Simulation summary

According to r2SCAN meta-GGA, ScNi₄Ag (F4̄3m, cubic) has a density of 8.29 g/cm3, an E_compound − E_competing phases of 1 meV atom⁻¹, a crystal binding energy relative to isolated atoms of 4.52 eV/atom and a total DOS at the Fermi energy of 0.79 per eV per atom.
At the r²SCAN+rVV10 level, Nb₃Co₄B₇ (Cmcm, orthorhombic) shows a density of 7.65 g/cm3, an E_compound − E_competing phases of 6 meV atom⁻¹, a crystal binding energy relative to isolated atoms of 6.58 eV/atom and a total DOS at the Fermi energy of 0.37 per eV per atom.
According to r2SCAN meta-GGA, Ce₃Si₂ (P4/mbm, tetragonal) has a density of 6.17 g/cm3, an E_compound − E_competing phases of 19 meV atom⁻¹, a crystal binding energy relative to isolated atoms of 4.89 eV/atom and a total DOS at the Fermi energy of 1.18 per eV per atom. When it is measured, the density is 5.979 g/cm³ (X-ray).
According to r2SCAN meta-GGA, Ba₃Zr₂O₇ (I4/mmm, tetragonal) has a density of 6.08 g/cm3, an E_compound − E_competing phases of -1 meV atom⁻¹ and a crystal binding energy relative to isolated atoms of 6.59 eV/atom.
At the r2SCAN meta-GGA level, SrIr2P2 (P3221) shows a density of 9.55 g/cm3, an E_compound − E_competing phases of -101 meV atom⁻¹ and a crystal binding energy relative to isolated atoms of 5.59 eV/atom.
At the r²SCAN+rVV10 level, LuSb₃O₉ (Cc, monoclinic) shows a density of 6.64 g/cm3, an E_compound − E_competing phases of 212 meV atom⁻¹ and a crystal binding energy relative to isolated atoms of 4.76 eV/atom.
At the r²SCAN+rVV10 level, AgTaF6 (R-3) shows a density of 5.52 g/cm3, an E_compound − E_competing phases of 13 meV atom⁻¹ and a crystal binding energy relative to isolated atoms of 5.06 eV/atom.
According to r²SCAN+U, Li2CuW2O8 (P-1) has a density of 6.85 g/cm3 and an E_compound − E_competing phases of -12 meV atom⁻¹.
According to r²SCAN+U, NiGeO₂ (P2₁, monoclinic) has a density of 4.55 g/cm3 and an E_compound − E_competing phases of 328 meV atom⁻¹.
According to r2SCAN meta-GGA, PrUN2 (R-3m) has a density of 10.56 g/cm3, an E_compound − E_competing phases of -4 meV atom⁻¹ and a total DOS at the Fermi energy of 0.45 per eV per atom.
At the r²SCAN+rVV10 level, HgCd₂Te₃ (Cc, monoclinic) shows a density of 6.46 g/cm3, an E_compound − E_competing phases of 4 meV atom⁻¹ and a crystal binding energy relative to isolated atoms of 2.21 eV/atom.
At the r2SCAN meta-GGA level, ReFe₁₅ (Pm3̄m, cubic) shows a density of 9.09 g/cm3, an E_compound − E_competing phases of 27 meV atom⁻¹, a crystal binding energy relative to isolated atoms of 4.82 eV/atom and a total DOS at the Fermi energy of 0.69 per eV per atom.
According to r2SCAN meta-GGA, fluorite-type AuGa₂ has a density of 9.84 g/cm3, an E_compound − E_competing phases of -77 meV atom⁻¹, a crystal binding energy relative to isolated atoms of 3.24 eV/atom and a total DOS at the Fermi energy of 0.28 per eV per atom.
At the r2SCAN meta-GGA level, WPt₂ (Immm, orthorhombic) shows a density of 20.95 g/cm3, an E_compound − E_competing phases of -75 meV atom⁻¹, a crystal binding energy relative to isolated atoms of 6.79 eV/atom and a total DOS at the Fermi energy of 0.55 per eV per atom.
According to DFT (PBEsol), VCr₂C₂ (Cmcm, orthorhombic) has a density of 6.64 g/cm3, an E_compound − E_competing phases of 87 meV atom⁻¹ and a total DOS at the Fermi energy of 0.70 per eV per atom.
At the r²SCAN+rVV10 level, LiMgSbO₄ (P4₁22, tetragonal) shows a density of 4.61 g/cm3, an E_compound − E_competing phases of 16 meV atom⁻¹ and a crystal binding energy relative to isolated atoms of 4.75 eV/atom.
At the r2SCAN meta-GGA level, Eu₂ZnGe₃ (P6₃/mmc, hexagonal) shows a density of 7.04 g/cm3, an E_compound − E_competing phases of -14 meV atom⁻¹, a crystal binding energy relative to isolated atoms of 3.56 eV/atom and a total DOS at the Fermi energy of 0.34 per eV per atom.
According to r2SCAN meta-GGA, YAlCO (R3̄m, rhombohedral) has a density of 4.47 g/cm3, an E_compound − E_competing phases of 19 meV atom⁻¹ and a crystal binding energy relative to isolated atoms of 6.39 eV/atom.
According to r²SCAN+U, Ba8Mn8O23 (Amm2) has a density of 5.91 g/cm3 and an E_compound − E_competing phases of -4 meV atom⁻¹.
According to r2SCAN meta-GGA, YIrGe (Pnma, orthorhombic) has a density of 10.49 g/cm3, an E_compound − E_competing phases of -34 meV atom⁻¹, a crystal binding energy relative to isolated atoms of 6.06 eV/atom and a total DOS at the Fermi energy of 0.32 per eV per atom.
According to r2SCAN meta-GGA, Ti₆O (P3̄1c, trigonal) has a density of 4.73 g/cm3, an E_compound − E_competing phases of -12 meV atom⁻¹, a crystal binding energy relative to isolated atoms of 5.31 eV/atom and a total DOS at the Fermi energy of 0.53 per eV per atom.
At the r2SCAN meta-GGA level, Tc₂FeSi (Fm3̄m, cubic) shows a density of 9.05 g/cm3, an E_compound − E_competing phases of -5 meV atom⁻¹, a crystal binding energy relative to isolated atoms of 5.79 eV/atom and a total DOS at the Fermi energy of 0.63 per eV per atom.
At the r2SCAN meta-GGA level, MgGa2SiN4 (I-42m) shows a density of 4.70 g/cm3, an E_compound − E_competing phases of 29 meV atom⁻¹ and a crystal binding energy relative to isolated atoms of 4.88 eV/atom.
According to r2SCAN meta-GGA, Y₃ThFe₈ (R3m, rhombohedral) has a density of 7.82 g/cm3, an E_compound − E_competing phases of 53 meV atom⁻¹, a crystal binding energy relative to isolated atoms of 4.60 eV/atom and a total DOS at the Fermi energy of 0.78 per eV per atom.
At the r2SCAN meta-GGA level, Ta₂GaC MAX phase (P6₃/mmc, hexagonal) shows a density of 13.00 g/cm3, an E_compound − E_competing phases of -11 meV atom⁻¹, a crystal binding energy relative to isolated atoms of 7.17 eV/atom and a total DOS at the Fermi energy of 0.38 per eV per atom. Experimentally, it has a density of 13.05 g/cm³ (theoretical density from lattice parameters).
At the r2SCAN meta-GGA level, LiNbO3-type ZnSnO3 (R3c) shows a density of 6.86 g/cm3 and a crystal binding energy relative to isolated atoms of 4.39 eV/atom.
According to r2SCAN meta-GGA, CuAlSeS (I2₁2₁2₁, orthorhombic) has a density of 4.20 g/cm3, an E_compound − E_competing phases of 9 meV atom⁻¹ and a crystal binding energy relative to isolated atoms of 4.10 eV/atom.
At the r2SCAN meta-GGA level, Ta₅NiRu₆ (Immm, orthorhombic) shows a density of 14.28 g/cm3, an E_compound − E_competing phases of 45 meV atom⁻¹, a crystal binding energy relative to isolated atoms of 7.21 eV/atom and a total DOS at the Fermi energy of 0.52 per eV per atom.
According to r2SCAN meta-GGA, NbMn₂B₄ (Immm, orthorhombic) has a density of 6.58 g/cm3, an E_compound − E_competing phases of -9 meV atom⁻¹, a crystal binding energy relative to isolated atoms of 5.98 eV/atom and a total DOS at the Fermi energy of 0.25 per eV per atom.
At the r2SCAN meta-GGA level, KGeH₂ (P1, triclinic) shows a density of 2.40 g/cm3, an E_compound − E_competing phases of 13 meV atom⁻¹ and a crystal binding energy relative to isolated atoms of 2.54 eV/atom.
At the r2SCAN meta-GGA level, Th2AsON (P3m1) shows a density of 9.47 g/cm3, an E_compound − E_competing phases of -25 meV atom⁻¹ and a crystal binding energy relative to isolated atoms of 7.02 eV/atom.
At the r2SCAN meta-GGA level, D024 ZrPd3 (P63/mmc) shows a density of 10.64 g/cm3, an E_compound − E_competing phases of -140 meV atom⁻¹, a crystal binding energy relative to isolated atoms of 5.34 eV/atom and a total DOS at the Fermi energy of 0.19 per eV per atom.